Computed values

Within r²SCAN, Na4Al3Ge3O12Cl [P-43n] is found to have a bandgap pressure coefficient α$_{P}$ of 54.2 meV/GPa, a theoretical band gap volume deformation potential of -3.05 eV, a theoretical V(∂E$_{g}$^dir/∂V) of -3.05 eV and a bulk modulus of elasticity of 56.4 GPa.
CdAlBiTe [R3m] was studied in r²SCAN+rVV10, where its bandgap pressure coefficient α$_{P}$ equals 121 meV/GPa, its theoretical band gap volume deformation potential equals -5.35 eV, its theoretical V(∂E$_{g}$^dir/∂V) equals -5.35 eV and its bulk modulus of elasticity equals 44.3 GPa.
SrPb(OH)2Br2 [Cm] was studied in r²SCAN, where its bandgap pressure coefficient α$_{P}$ equals -27.1 meV/GPa, its theoretical band gap volume deformation potential equals 0.76 eV, its theoretical V(∂E$_{g}$^dir/∂V) equals 0.46 eV and its bulk modulus of elasticity equals 28.0 GPa.
Within r²SCAN, CaLa$_{2}$RuO$_{6}$ [P2$_{1}$/c, monoclinic] is found to have a bandgap pressure coefficient α$_{P}$ of 0.5 meV/GPa, a theoretical band gap volume deformation potential of -0.08 eV, a logarithmic volume derivative of the magnetic moment of 0.09 and a bulk modulus of elasticity of 147 GPa.
Sr$_{2}$SeF$_{2}$ [I4/mmm, tetragonal] was studied in r²SCAN, where its bandgap pressure coefficient α$_{P}$ equals 38.1 meV/GPa, its theoretical band gap volume deformation potential equals -2.10 eV, its theoretical V(∂E$_{g}$^dir/∂V) equals -1.70 eV and its bulk modulus of elasticity equals 55.2 GPa.
CdHPO$_{3}$ [R$\bar{3}$, rhombohedral] was studied in r²SCAN, where its bandgap pressure coefficient α$_{P}$ equals 33.2 meV/GPa, its theoretical band gap volume deformation potential equals -2.24 eV, its theoretical V(∂E$_{g}$^dir/∂V) equals -3.58 eV and its bulk modulus of elasticity equals 67.4 GPa.
C$_{12}$H$_{20}$N$_{4}$O$_{12}$P$_{4}$ [P$\bar{1}$, triclinic] was studied in r²SCAN+rVV10, where its bandgap pressure coefficient α$_{P}$ equals 74.1 meV/GPa, its theoretical band gap volume deformation potential equals -1.46 eV, its theoretical V(∂E$_{g}$^dir/∂V) equals -1.31 eV and its bulk modulus of elasticity equals 19.6 GPa.
GeSeF [C2/m, monoclinic] was studied in r²SCAN+rVV10, where its bandgap pressure coefficient α$_{P}$ equals -233 meV/GPa, its theoretical band gap volume deformation potential equals 2.62 eV, its theoretical V(∂E$_{g}$^dir/∂V) equals 1.00 eV and its bulk modulus of elasticity equals 11.3 GPa.
Mg$_{14}$CoFeO$_{16}$ [P4/mmm, tetragonal] was studied in r²SCAN+U, where its bandgap pressure coefficient α$_{P}$ equals -7.1 meV/GPa, its theoretical band gap volume deformation potential equals 1.21 eV, its logarithmic volume derivative of the magnetic moment equals 0.04 and its bulk modulus of elasticity equals 169 GPa.
Within r²SCAN, Tm$_{2}$S$_{3}$ [Ia$\bar{3}$, cubic] (remark: 4f levels left out) is found to have a bandgap pressure coefficient α$_{P}$ of -35.9 meV/GPa, a theoretical band gap volume deformation potential of 2.64 eV, a theoretical V(∂E$_{g}$^dir/∂V) of 2.64 eV and a bulk modulus of elasticity of 73.5 GPa.
Within r²SCAN, La$_{2}$TiVN$_{5}$ [Cmc2$_{1}$, orthorhombic] is found to have a bandgap pressure coefficient α$_{P}$ of -18.2 meV/GPa, a theoretical band gap volume deformation potential of 2.57 eV, a theoretical V(∂E$_{g}$^dir/∂V) of 3.04 eV and a bulk modulus of elasticity of 141 GPa.
YAgSeS [P2$_{1}$, monoclinic] was studied in r²SCAN, where its bandgap pressure coefficient α$_{P}$ equals -11.0 meV/GPa, its theoretical band gap volume deformation potential equals 0.71 eV, its theoretical V(∂E$_{g}$^dir/∂V) equals 0.71 eV and its bulk modulus of elasticity equals 64.4 GPa.
Within r²SCAN+U, BaCuFeF$_{7}$ [C2, monoclinic] is found to have a bandgap pressure coefficient α$_{P}$ of 1.5 meV/GPa, a theoretical band gap volume deformation potential of -0.10 eV, a theoretical V(∂E$_{g}$^dir/∂V) of -0.10 eV, a logarithmic volume derivative of the magnetic moment of -0.01 and a bulk modulus of elasticity of 66.0 GPa.
Within r²SCAN+rVV10, C14H14OSe [P-1] is found to have a bandgap pressure coefficient α$_{P}$ of -107 meV/GPa, a theoretical band gap volume deformation potential of 1.23 eV, a theoretical V(∂E$_{g}$^dir/∂V) of 1.03 eV and a bulk modulus of elasticity of 11.6 GPa.
Within r²SCAN+rVV10, Ba4OCl6 [P63mc] is found to have a bandgap pressure coefficient α$_{P}$ of 44.7 meV/GPa, a theoretical band gap volume deformation potential of -1.52 eV, a theoretical V(∂E$_{g}$^dir/∂V) of -1.75 eV and a bulk modulus of elasticity of 34.0 GPa.
Within r²SCAN+U, SrMnCr2O8 [P-3m1] is found to have a bandgap pressure coefficient α$_{P}$ of -63.1 meV/GPa, a theoretical band gap volume deformation potential of 4.14 eV, a theoretical V(∂E$_{g}$^dir/∂V) of 4.14 eV, a logarithmic volume derivative of the magnetic moment of -0.10 and a bulk modulus of elasticity of 65.6 GPa.
Within r²SCAN, ScIn(BO$_{3}$)$_{2}$ [R$\bar{3}$, rhombohedral] is found to have a bandgap pressure coefficient α$_{P}$ of 55.5 meV/GPa, a theoretical band gap volume deformation potential of -9.34 eV and a bulk modulus of elasticity of 168 GPa.
NaB$_{6}$C$_{6}$N$_{12}$H$_{30}$I [R$\bar{3}$, rhombohedral] was studied in r²SCAN+rVV10, where its bandgap pressure coefficient α$_{P}$ equals 24.2 meV/GPa, its theoretical band gap volume deformation potential equals -0.38 eV, its theoretical V(∂E$_{g}$^dir/∂V) equals -0.38 eV and its bulk modulus of elasticity equals 15.8 GPa.
Within r²SCAN, beta-cryolite (Na$_{3}$AlF$_{6}$) [Immm, orthorhombic] is found to have a bandgap pressure coefficient α$_{P}$ of 86.2 meV/GPa, a theoretical band gap volume deformation potential of -3.88 eV, a theoretical V(∂E$_{g}$^dir/∂V) of -3.88 eV and a bulk modulus of elasticity of 45.1 GPa.
Within r²SCAN, CaIn2TiO6 [R3] is found to have a bandgap pressure coefficient α$_{P}$ of 35.3 meV/GPa, a theoretical band gap volume deformation potential of -5.72 eV, a theoretical V(∂E$_{g}$^dir/∂V) of -5.76 eV and a bulk modulus of elasticity of 162 GPa.
Within r²SCAN+U, Ba$_{2}$MnTiO$_{6}$ [Fm$\bar{3}$m, cubic] is found to have a bandgap pressure coefficient α$_{P}$ of 37.9 meV/GPa, a theoretical band gap volume deformation potential of -6.66 eV, a theoretical V(∂E$_{g}$^dir/∂V) of -6.66 eV, a logarithmic volume derivative of the magnetic moment of 0.67 and a bulk modulus of elasticity of 176 GPa.
Zn2FeAl3O8 [R-3m] was studied in r²SCAN+U, where its bandgap pressure coefficient α$_{P}$ equals -4.7 meV/GPa, its theoretical band gap volume deformation potential equals 0.96 eV, its theoretical V(∂E$_{g}$^dir/∂V) equals 0.96 eV, its logarithmic volume derivative of the magnetic moment equals 0.02 and its bulk modulus of elasticity equals 204 GPa.
Within r²SCAN, La$_{3}$BeCrS$_{7}$ [P6$_{3}$, hexagonal] is found to have a bandgap pressure coefficient α$_{P}$ of -65.2 meV/GPa, a theoretical band gap volume deformation potential of 3.84 eV, a theoretical V(∂E$_{g}$^dir/∂V) of 3.82 eV, a logarithmic volume derivative of the magnetic moment of 0.21 and a bulk modulus of elasticity of 58.8 GPa.
Within r²SCAN, Er$_{3}$NiGaS$_{7}$ [P6$_{3}$, hexagonal] (remark: 4f levels left out; 4f moments left out) is found to have a bandgap pressure coefficient α$_{P}$ of -26.5 meV/GPa, a theoretical band gap volume deformation potential of 1.85 eV, a theoretical V(∂E$_{g}$^dir/∂V) of 1.44 eV, a logarithmic volume derivative of the magnetic moment of 0.11 and a bulk modulus of elasticity of 69.7 GPa.
Within r²SCAN, CoHC5O4 [C2/m] is found to have a bandgap pressure coefficient α$_{P}$ of -74.8 meV/GPa, a theoretical band gap volume deformation potential of 4.09 eV, a theoretical V(∂E$_{g}$^dir/∂V) of 4.09 eV, a logarithmic volume derivative of the magnetic moment of -0.02 and a bulk modulus of elasticity of 54.7 GPa.
C$_{16}$H$_{20}$CuMo$_{6}$N$_{6}$O$_{22}$ [P$\bar{1}$, triclinic] was studied in r²SCAN+rVV10, where its bandgap pressure coefficient α$_{P}$ equals -73.0 meV/GPa, its theoretical band gap volume deformation potential equals 1.83 eV, its theoretical V(∂E$_{g}$^dir/∂V) equals 1.83 eV and its bulk modulus of elasticity equals 25.1 GPa.
Within r²SCAN, CaPd$_{2}$F$_{8}$ [C2/m, monoclinic] is found to have a bandgap pressure coefficient α$_{P}$ of -10.9 meV/GPa, a theoretical band gap volume deformation potential of 0.45 eV, a theoretical V(∂E$_{g}$^dir/∂V) of 0.41 eV, a logarithmic volume derivative of the magnetic moment of 0.36 and a bulk modulus of elasticity of 41.4 GPa.
Within r²SCAN, Ca4GdO(BO3)3 [Cm] is found to have a bandgap pressure coefficient α$_{P}$ of 58.3 meV/GPa, a theoretical band gap volume deformation potential of -6.28 eV, a theoretical V(∂E$_{g}$^dir/∂V) of -6.19 eV, a logarithmic volume derivative of the magnetic moment of 0.02 and a bulk modulus of elasticity of 108 GPa.
K2PtCl6-type Rb$_{2}$TeCl$_{6}$ was studied in r²SCAN+rVV10, where its bandgap pressure coefficient α$_{P}$ equals -111 meV/GPa, its theoretical band gap volume deformation potential equals 2.00 eV, its theoretical V(∂E$_{g}$^dir/∂V) equals 1.13 eV and its bulk modulus of elasticity equals 17.9 GPa.
C$_{12}$H$_{14}$N$_{2}$O$_{6}$P$_{2}$Zn [P$\bar{1}$, triclinic] was studied in r²SCAN+rVV10, where its bandgap pressure coefficient α$_{P}$ equals -21.5 meV/GPa, its theoretical band gap volume deformation potential equals 0.47 eV, its theoretical V(∂E$_{g}$^dir/∂V) equals -0.01 eV and its bulk modulus of elasticity equals 21.7 GPa.
Within r²SCAN, K$_{2}$B$_{2}$S$_{7}$ [C2/c, monoclinic] is found to have a bandgap pressure coefficient α$_{P}$ of 28.1 meV/GPa, a theoretical band gap volume deformation potential of -0.50 eV, a theoretical V(∂E$_{g}$^dir/∂V) of -0.49 eV and a bulk modulus of elasticity of 17.7 GPa.
BaIrSbO$_{6}$ [P312, trigonal] was studied in r²SCAN, where its bandgap pressure coefficient α$_{P}$ equals 1.2 meV/GPa, its theoretical band gap volume deformation potential equals -0.11 eV, its theoretical V(∂E$_{g}$^dir/∂V) equals -0.46 eV, its logarithmic volume derivative of the magnetic moment equals 0.09 and its bulk modulus of elasticity equals 87.3 GPa.